Computed values

Task: estimate the r2SCAN+rVV10 result for the band of the skeletal bend at N bonded to two C and Hf (mixed with the skeletal bend at Hf bonded to three N and two O; the 2nd highest in wavenumber of 3 such; 2 modes per cell) at the reacting site after the step O-H* + Hf(NEt2)4 → O-Hf(NEt2)3* + HNEt2 on α-cristobalite SiO2(101) with 4.9 single silanols per nm² (1.6 nm² cell) (remark: the product may have lower forms; less sure, as it couples to atoms that were held).
Answer: share of the assigned vibration in the band 47 %

Task: estimate the r2SCAN+rVV10 result for the band of the bend of GeH bonded to B, Ge and two Si (mixed with the Ge-B stretch of BH2 bonded to two Ge; 2 modes per cell) at the reacting site after the step BH3(g) + H* → BH2* + H2(g) (at a surface Ge atom next to Ge) on H-capped (001) face of silicon with 2×1 periodicity (2.4 nm² surface cell) (remark: the product may have lower forms).
Answer: share of the assigned vibration in the band 69 %